Calculated properties

Task: estimate the HISS result for a Si dangling bond (backed by three Si, a centre of the Pb family) near the interface of SiO2 on Si(110) (0.8 Å into the Si from interface 2) (remark: one site in one model; the same calculation in HSE06 failed its lab check).
Answer: transition level above valence band of Si (+1/0) 0.25 eV